DFT results

formula; space group; theory; mean interband ε″ (800–2500 nm)
TaSn2; I4/mcm; r²SCAN; 28
CaZrTaIr2; I-4m2; r²SCAN; 26
Rh5La2P2; P4/mmm; r²SCAN; 39
Ru3Hf3Ge2Si; P-62m; r²SCAN; 18
AlZnHf; P-6m2; r²SCAN; 21
Al4AuCoY2; Amm2; r²SCAN; 24
SnRu2Sc8; Imm2; r²SCAN; 30
Ca8Au3As2; Cmmm; r²SCAN; 21
Ni6WTa; Pmm2; r²SCAN; 34
In2CuSr; Cmcm; r²SCAN; 28
InPd2Mg; P4/mmm; r²SCAN; 15
HfZrTa2Sn2; I4mm; r²SCAN; 33
Rh2Nb3Ta3; Pmm2; r²SCAN; 62
Co2ScSiC; Cmcm; r²SCAN; 27
SnCuLa; P6_3/mmc; r²SCAN; 26
Sn4Ir6La; P-6m2; r²SCAN; 30